At the scalar-relativistic CCSD(T) level, an isolated neutral Al–Se atom pair (lowest-lying state found, central collision (b = 0), energy in the centre-of-mass frame) (remark: not checked against measurements) shows a distance of closest approach r0 at E = 1000 eV of 0.4816 Å and a distance of closest approach r0 at E = 3000 eV of 0.3173 Å. At the scalar-relativistic MP2 level, an isolated neutral He–Hg atom pair (lowest-lying state found, central collision (b = 0), energy in the centre-of-mass frame) (remark: not checked against measurements) shows a distance of closest approach r0 at E = 1000 eV of 0.3081 Å and a distance of closest approach r0 at E = 3000 eV of 0.1873 Å. According to scalar-relativistic MP2, an isolated pair of neutral Zr and Mo atoms (lowest electronic state found, head-on collision, by centre-of-mass energy) (remark: not checked against measurements; far from CCSD(T), as second order isn't enough) has a distance of closest approach r0 at E = 1 eV of 1.588 Å, a distance of closest approach r0 at E = 3 eV of 1.553 Å, a distance of closest approach r0 at E = 10 eV of 1.470 Å and a distance of closest approach r0 at E = 30 eV of 1.329 Å. According to scalar-relativistic PBE0, an isolated neutral Be–Fe atom pair (lowest-lying state found, central collision (b = 0), energy in the centre-of-mass frame) (remark: not checked against measurements) has a distance of closest approach r0 at E = 1000 eV of 0.2884 Å and a distance of closest approach r0 at E = 3000 eV of 0.1729 Å. At the scalar-relativistic PBE0 level, an isolated neutral Cr–Bi atom pair (lowest-lying state found, central collision (b = 0), energy in the centre-of-mass frame) (remark: not checked against measurements) shows a distance of closest approach r0 at E = 300 eV of 0.903 Å, a distance of closest approach r0 at E = 1000 eV of 0.659 Å and a distance of closest approach r0 at E = 3000 eV of 0.4753 Å. At the scalar-relativistic Hartree-Fock level, an isolated neutral Mg–Pd atom pair (lowest-lying state found, central collision (b = 0), energy in the centre-of-mass frame) (remark: not checked against measurements) shows a distance of closest approach r0 at E = 1000 eV of 0.511 Å and a distance of closest approach r0 at E = 3000 eV of 0.3408 Å. According to scalar-relativistic CCSD(T), an isolated neutral Se–W atom pair (lowest-lying state found, central collision (b = 0), energy in the centre-of-mass frame) (remark: not checked against measurements; lacks spin-orbit coupling, which matters here) has a distance of closest approach r0 at E = 1 eV of 1.762 Å, a distance of closest approach r0 at E = 3 eV of 1.708 Å, a distance of closest approach r0 at E = 10 eV of 1.587 Å, a distance of closest approach r0 at E = 30 eV of 1.405 Å, a distance of closest approach r0 at E = 100 eV of 1.148 Å and a distance of closest approach r0 at E = 300 eV of 0.907 Å. According to scalar-relativistic PBE0, an isolated neutral Na–Te atom pair (lowest-lying state found, central collision (b = 0), energy in the centre-of-mass frame) (remark: not checked against measurements) has a distance of closest approach r0 at E = 1 eV of 2.005 Å, a distance of closest approach r0 at E = 3 eV of 1.853 Å, a distance of closest approach r0 at E = 10 eV of 1.578 Å, a distance of closest approach r0 at E = 30 eV of 1.282 Å, a distance of closest approach r0 at E = 100 eV of 0.996 Å and a distance of closest approach r0 at E = 300 eV of 0.761 Å. At the scalar-relativistic r2SCAN level, an isolated pair of neutral W and Tl atoms (lowest electronic state found, head-on collision, by centre-of-mass energy) (remark: not checked against measurements) shows a distance of closest approach r0 at E = 300 eV of 1.027 Å, a distance of closest approach r0 at E = 1000 eV of 0.782 Å and a distance of closest approach r0 at E = 3000 eV of 0.590 Å. According to scalar-relativistic ωB97M-V, an isolated neutral B–P atom pair (lowest-lying state found, central collision (b = 0), energy in the centre-of-mass frame) (remark: not checked against measurements) has a distance of closest approach r0 at E = 1 eV of 1.308 Å, a distance of closest approach r0 at E = 3 eV of 1.250 Å, a distance of closest approach r0 at E = 10 eV of 1.122 Å, a distance of closest approach r0 at E = 30 eV of 0.930 Å, a distance of closest approach r0 at E = 100 eV of 0.656 Å and a distance of closest approach r0 at E = 300 eV of 0.4523 Å. According to scalar-relativistic CCSD(T), an isolated pair of neutral Ir and Tl atoms (lowest electronic state found, head-on collision, by centre-of-mass energy) (remark: not checked against measurements; lacks spin-orbit coupling, which matters here) has a distance of closest approach r0 at E = 30 eV of 1.566 Å and a distance of closest approach r0 at E = 100 eV of 1.295 Å. At the scalar-relativistic ωB97M-V level, an isolated neutral La–Ta atom pair (lowest-lying state found, central collision (b = 0), energy in the centre-of-mass frame) (remark: not checked against measurements; lacks spin-orbit coupling, which matters here) shows a distance of closest approach r0 at E = 1 eV of 1.935 Å, a distance of closest approach r0 at E = 3 eV of 1.861 Å, a distance of closest approach r0 at E = 10 eV of 1.708 Å, a distance of closest approach r0 at E = 30 eV of 1.511 Å, a distance of closest approach r0 at E = 100 eV of 1.250 Å and a distance of closest approach r0 at E = 300 eV of 1.003 Å.